First-principles data

r²SCAN+rVV10 run on bare TiN(100), reaction H2 → H* + H* (with one H going to the surface's N), 1.16 nm² cell finished: Bader charge of the reacting Ti atom at the transition state = 1.86 e, Bader charge of the reacting N atom at the transition state = -1.73 e
r²SCAN+rVV10 run on a-TiO2 with a surface OH coverage of 4.1 per nm², reaction [C5H7O2]* + HfCl4 → Cl* + [C5H7O2]HfCl3* at a full inhibitor layer of acetylacetone (enol) (bound by Hacac + OH* → C5H7O2* + H2O; 2.0 per nm²), simulation cell cross-section 1.46 nm² (remark: one patch of a glass that a learned potential made) finished: Bader charge of the reacting Ti atom at the transition state = 2.31 e, Bader charge of the reacting O atom at the transition state = -1.27 e, Bader charge of the reacting Hf atom at the transition state = 2.54 e, Bader charge of the reacting Cl atom at the transition state = -0.71 e